At the r²SCAN+rVV10 level, a-SiZnTiOx (Si:Zn:Ti = 63:19:18) (remark: a learned potential made the glass; this method failed its lab check; its conductivities tend to be low) shows an AF thermal conductivity at 100 K of 0.416 W m⁻¹ K⁻¹, an AF thermal conductivity at 150 K of 0.557 W m⁻¹ K⁻¹, an AF thermal conductivity at 200 K of 0.653 W m⁻¹ K⁻¹, an AF thermal conductivity at 250 K of 0.722 W m⁻¹ K⁻¹, an AF thermal conductivity at 400 K of 0.847 W m⁻¹ K⁻¹ and an AF thermal conductivity at 500 K of 0.892 W m⁻¹ K⁻¹.

At the r²SCAN+rVV10 level, a-Sn-In-Zn-O (cation ratio Sn:In:Zn = 65:24:11) (remark: a learned potential made the glass; this method failed its lab check; its conductivities tend to be low) shows an AF thermal conductivity at 600 K of 0.912 W m⁻¹ K⁻¹.

According to r²SCAN+rVV10, a-ZnInSnWOx (Zn:In:Sn:W = 41:28:24:7) (remark: a learned potential made the glass; this method failed its lab check; its conductivities tend to be low) has an AF thermal conductivity at 600 K of 0.806 W m⁻¹ K⁻¹.

At the r²SCAN+rVV10 level, amorphous Si52Mg37Al11 oxide (remark: a learned potential made the glass; this method failed its lab check; its conductivities tend to be low) shows an AF thermal conductivity at 600 K of 1.26 W m⁻¹ K⁻¹.

According to r²SCAN+rVV10, amorphous Sn31Zn30Si24Ga15 oxide (remark: a learned potential made the glass; this method failed its lab check; its conductivities tend to be low) has an AF thermal conductivity at 600 K of 0.781 W m⁻¹ K⁻¹.

At the r²SCAN+rVV10 level, a-In–As–Se (17 at.% In, 48 at.% As and 35 at.% Se) (remark: a learned potential made the glass; this method failed its lab check; its conductivities tend to be low) shows an AF thermal conductivity at 600 K of 0.172 W m⁻¹ K⁻¹.

According to r²SCAN+rVV10, a-SiCaOx (Si:Ca = 63:37) (remark: a learned potential made the glass; this method failed its lab check; its conductivities tend to be low) has an AF thermal conductivity at 100 K of 0.444 W m⁻¹ K⁻¹, an AF thermal conductivity at 150 K of 0.600 W m⁻¹ K⁻¹, an AF thermal conductivity at 200 K of 0.702 W m⁻¹ K⁻¹, an AF thermal conductivity at 250 K of 0.772 W m⁻¹ K⁻¹, an AF thermal conductivity at 400 K of 0.894 W m⁻¹ K⁻¹ and an AF thermal conductivity at 500 K of 0.937 W m⁻¹ K⁻¹.

At the r²SCAN+rVV10 level, a-Ge–As–Se (31 at.% Ge, 19 at.% As and 50 at.% Se) (remark: a learned potential made the glass; this method failed its lab check; its conductivities tend to be low) shows an AF thermal conductivity at 100 K of 0.153 W m⁻¹ K⁻¹, an AF thermal conductivity at 150 K of 0.164 W m⁻¹ K⁻¹, an AF thermal conductivity at 200 K of 0.168 W m⁻¹ K⁻¹, an AF thermal conductivity at 250 K of 0.171 W m⁻¹ K⁻¹, an AF thermal conductivity at 400 K of 0.174 W m⁻¹ K⁻¹ and an AF thermal conductivity at 500 K of 0.174 W m⁻¹ K⁻¹.

According to r²SCAN+rVV10, a-Si-Ca-O-N (cation ratio Si:Ca = 63:37, N/(N+O) = 0.4) (remark: a learned potential made the glass; this method failed its lab check; its conductivities tend to be low) has an AF thermal conductivity at 100 K of 0.450 W m⁻¹ K⁻¹, an AF thermal conductivity at 150 K of 0.632 W m⁻¹ K⁻¹, an AF thermal conductivity at 200 K of 0.756 W m⁻¹ K⁻¹, an AF thermal conductivity at 250 K of 0.843 W m⁻¹ K⁻¹, an AF thermal conductivity at 400 K of 0.991 W m⁻¹ K⁻¹ and an AF thermal conductivity at 500 K of 1.04 W m⁻¹ K⁻¹.

At the r²SCAN+rVV10 level, a-Ge–Te–Se (40 at.% Ge, 8 at.% Te and 52 at.% Se) (remark: a learned potential made the glass; this method failed its lab check; its conductivities tend to be low) shows an AF thermal conductivity at 600 K of 0.165 W m⁻¹ K⁻¹.

According to r²SCAN+rVV10, amorphous carbon (mass density 2.484 g cm⁻³) (remark: a learned potential made the glass; this method failed its lab check; its conductivities tend to be low) has an AF thermal conductivity at 600 K of 3.15 W m⁻¹ K⁻¹.

At the r²SCAN+rVV10 level, a-InZnGaSnOx (In:Zn:Ga:Sn = 40:40:10:10) (remark: a learned potential made the glass; this method failed its lab check; its conductivities tend to be low) shows an AF thermal conductivity at 100 K of 0.456 W m⁻¹ K⁻¹, an AF thermal conductivity at 150 K of 0.594 W m⁻¹ K⁻¹, an AF thermal conductivity at 200 K of 0.687 W m⁻¹ K⁻¹, an AF thermal conductivity at 250 K of 0.750 W m⁻¹ K⁻¹, an AF thermal conductivity at 400 K of 0.844 W m⁻¹ K⁻¹ and an AF thermal conductivity at 500 K of 0.872 W m⁻¹ K⁻¹.

According to r²SCAN+rVV10, a-Sn-In-O (cation ratio Sn:In = 56:44) (remark: a learned potential made the glass; this method failed its lab check; its conductivities tend to be low) has an AF thermal conductivity at 600 K of 0.908 W m⁻¹ K⁻¹.

According to r²SCAN+rVV10, a-Si0.849N0.151:H (7 at.% H, mass density 2.344 g cm⁻³) (remark: a learned potential made the glass; this method failed its lab check; its conductivities tend to be low) has an AF thermal conductivity at 600 K of 0.778 W m⁻¹ K⁻¹.

According to r²SCAN+rVV10, amorphous Si20S53Te27 (remark: a learned potential made the glass; this method failed its lab check; its conductivities tend to be low) has an AF thermal conductivity at 600 K of 0.165 W m⁻¹ K⁻¹.

At the r²SCAN+rVV10 level, amorphous Si20Te50S30 (remark: a learned potential made the glass; this method failed its lab check; its conductivities tend to be low) shows an AF thermal conductivity at 100 K of 0.111 W m⁻¹ K⁻¹, an AF thermal conductivity at 150 K of 0.118 W m⁻¹ K⁻¹, an AF thermal conductivity at 200 K of 0.122 W m⁻¹ K⁻¹, an AF thermal conductivity at 250 K of 0.125 W m⁻¹ K⁻¹, an AF thermal conductivity at 400 K of 0.129 W m⁻¹ K⁻¹ and an AF thermal conductivity at 500 K of 0.130 W m⁻¹ K⁻¹.

According to r²SCAN+rVV10, amorphous Hf77La18Ba5 oxide (remark: a learned potential made the glass; this method failed its lab check; its conductivities tend to be low) has an AF thermal conductivity at 100 K of 0.388 W m⁻¹ K⁻¹, an AF thermal conductivity at 150 K of 0.523 W m⁻¹ K⁻¹, an AF thermal conductivity at 200 K of 0.623 W m⁻¹ K⁻¹, an AF thermal conductivity at 250 K of 0.694 W m⁻¹ K⁻¹, an AF thermal conductivity at 400 K of 0.806 W m⁻¹ K⁻¹ and an AF thermal conductivity at 500 K of 0.840 W m⁻¹ K⁻¹.

According to r²SCAN+rVV10, a-AlSiMgOx (Al:Si:Mg = 57:25:18) (remark: a learned potential made the glass; this method failed its lab check; its conductivities tend to be low) has an AF thermal conductivity at 100 K of 0.533 W m⁻¹ K⁻¹, an AF thermal conductivity at 150 K of 0.819 W m⁻¹ K⁻¹, an AF thermal conductivity at 200 K of 1.03 W m⁻¹ K⁻¹, an AF thermal conductivity at 250 K of 1.18 W m⁻¹ K⁻¹, an AF thermal conductivity at 400 K of 1.43 W m⁻¹ K⁻¹ and an AF thermal conductivity at 500 K of 1.51 W m⁻¹ K⁻¹.

At the r²SCAN+rVV10 level, a-Si-Mg-Y-Al-O-N (cation ratio Si:Mg:Y:Al = 62:17:11:10, N/(N+O) = 0.56) (remark: a learned potential made the glass; this method failed its lab check; its conductivities tend to be low) shows an AF thermal conductivity at 600 K of 1.34 W m⁻¹ K⁻¹.

At the r²SCAN+rVV10 level, a-GaSnInZnOx (Ga:Sn:In:Zn = 29:28:22:21) (remark: a learned potential made the glass; this method failed its lab check; its conductivities tend to be low) shows an AF thermal conductivity at 600 K of 0.900 W m⁻¹ K⁻¹.

According to r²SCAN+rVV10, a-HfAlOx (Hf:Al = 65:35) (remark: a learned potential made the glass; this method failed its lab check; its conductivities tend to be low) has an AF thermal conductivity at 600 K of 1.01 W m⁻¹ K⁻¹.

At the r²SCAN+rVV10 level, a-Sb–Se (57 at.% Sb and 43 at.% Se) (remark: a learned potential made the glass; this method failed its lab check; its conductivities tend to be low) shows an AF thermal conductivity at 600 K of 0.178 W m⁻¹ K⁻¹.

According to r²SCAN+rVV10, a-(In0.61Ga0.39)2O3 (remark: a learned potential made the glass; this method failed its lab check; its conductivities tend to be low) has an AF thermal conductivity at 600 K of 0.905 W m⁻¹ K⁻¹.

At the r²SCAN+rVV10 level, a-Ge–Sb–Se (44 at.% Ge, 17 at.% Sb and 39 at.% Se) (remark: a learned potential made the glass; this method failed its lab check; its conductivities tend to be low) shows an AF thermal conductivity at 600 K of 0.199 W m⁻¹ K⁻¹.